First-principles data

## ordered RuGe$_{0.75}$Si$_{0.25}$ [R3], -2% biaxial strain in the (0001) plane
DFT-r2SCAN results
lattice constant a: 6.712 Å
lattice constant c: 8.382 Å
density: 9.907 g/cm³
mean distance to the nearest neighbour: 2.424 Å
shortest distance from Ru to its first shell of neighbours: 2.421 Å
longest distance from Ru to its first shell of neighbours: 2.961 Å